{"formula": "CdZn26S27", "sg": "#216", "xc": "r²SCAN", "crystal density [g/cm³]": 4.17, "energy relative to the most stable decomposition products [meV per atom]": 4, "cohesive energy of the solid [eV atom⁻¹]": 3.18}
{"formula": "Lu2CCl2", "sg": "R-3m", "xc": "r2SCAN+rVV10", "crystal density [g/cm³]": 7.18, "energy relative to the most stable decomposition products [meV per atom]": -51, "cohesive energy of the solid [eV atom⁻¹]": 5.78}
{"formula": "niobium diarsenide", "sg": "#12", "xc": "r²SCAN", "crystal density [g/cm³]": 7.38, "energy relative to the most stable decomposition products [meV per atom]": -80, "cohesive energy of the solid [eV atom⁻¹]": 4.67, "D(EF) [per eV per atom]": 0.07, "observed": "density = 7.41 g/cm³ (monoclinic)"}
{"formula": "CsPt2Au", "sg": "#194", "xc": "r²SCAN", "crystal density [g/cm³]": 10.27, "energy relative to the most stable decomposition products [meV per atom]": 15, "cohesive energy of the solid [eV atom⁻¹]": 4.09, "D(EF) [per eV per atom]": 0.41}
{"formula": "NaScO2", "sg": "P63/mmc", "xc": "r²SCAN", "crystal density [g/cm³]": 3.53, "cohesive energy of the solid [eV atom⁻¹]": 5.79}
{"formula": "K2ZnSi2O6", "sg": "#20", "xc": "r²SCAN", "crystal density [g/cm³]": 3.13, "energy relative to the most stable decomposition products [meV per atom]": -17, "cohesive energy of the solid [eV atom⁻¹]": 5.26}
{"formula": "YPt2Sn2", "sg": "#164", "xc": "r²SCAN", "crystal density [g/cm³]": 10.49, "energy relative to the most stable decomposition products [meV per atom]": 108, "cohesive energy of the solid [eV atom⁻¹]": 5.24, "D(EF) [per eV per atom]": 0.52}
{"formula": "PaRu", "sg": "#63", "xc": "GGA-PBE", "crystal density [g/cm³]": 13.26, "cohesive energy of the solid [eV atom⁻¹]": 7.44, "D(EF) [per eV per atom]": 1.01}